Al6 Ir1 La1 in P4/mmm / PBEsol / formation energy per atom -0.5 eV per atom
InGaAl4P2Bi4 in Cm / optB86b-vdW (remark: doubtful: it includes the strain energy of another functional's geometry) / formation energy per atom -0.1 eV per atom
S4 Sn1 Te1 in C2/m / PET-OMAD-S+D3(BJ) (machine-learned potential) / formation energy per atom -0.3 eV per atom
TiAgInSn in Pmmm / PET-OMAD-S (machine-learned potential) / formation energy per atom -0.2 eV per atom
As1 Ge3 P3 Sb2 Zn3 in Cm / r2SCAN / formation energy per atom -0.2 eV per atom
Al1 Cu1 Ru1 in P4/nmm / MS-B86bl / formation energy per atom -0.3 eV per atom
P2 Sr1 Zn2 in P-3m1 / r2SCAN+D3(BJ) (remark: doubtful: it includes the strain energy of another functional's geometry) / formation energy per atom -0.8 eV per atom
O4 Sn1 Zr1 in I4_1/a / LDA (remark: doubtful: it includes the strain energy of another functional's geometry) / formation energy per atom -2.8 eV per atom
Al4 In1 Sb5 in I-4 / LDA / formation energy per atom -0.1 eV per atom
Co4 Ni2 Pt3 in C2/m / r2SCAN+rVV10 / formation energy per atom 0.0 eV per atom
B2 C8 Hg1 N8 in P-3m1 / optPBE-vdW / formation energy per atom 0.2 eV per atom
Al4 Hf1 Ti2 in I4/mmm / r2SCAN+SOC / formation energy per atom -0.4 eV per atom